First-principles data

With r2SCAN+rVV10, we obtain for (Ba, W) co-doped monoclinic Hf0.5Zr0.5O2 (P21/c) with 6.25% Ba and 6.25% W on the cation sites (stress-free, Hf14Zr14Ba2W2O64 SQS supercell, one configuration) a mean Z* of Ba of 2.92 e, a mean Z* of Hf of 5.26 e, a mean Z* of Zr of 5.31 e, a mean Z* of W of 6.99 e and a mean Z* of O of -2.62 e.